Calculated properties

ωB97X-D3(BJ) predicts that the gas-phase protolysis PtHF5 + H2 → PtH2F4 + HF (remark: a species has a lower, rearranged form) has a Pt-F distance (reacting bond in the first reactant) of 1.86 Å, a Pt-F Mayer bond order (reacting bond in the first reactant) of 0.86 and a Hirshfeld charge on the Pt in the first reactant of 0.90 e.

ωB97X-D3(BJ) gives the pre-reaction complex of the gas-phase ligand exchange PtF6 + Ga(CH3)3 → Pt(CH3)F5 + Ga(CH3)2F (spin multiplicity 3) a Pt-F distance (bond that the reaction breaks) of 1.99 Å, a Pt-F Mayer bond order (bond that the reaction breaks) of 0.46, a Ga-C distance (bond that the reaction breaks) of 1.94 Å, a Ga-C Mayer bond order (bond that the reaction breaks) of 1.15, a Pt-C distance (bond that the reaction forms) of 4.08 Å and a Pt-C Mayer bond order (bond that the reaction forms) of 0.00.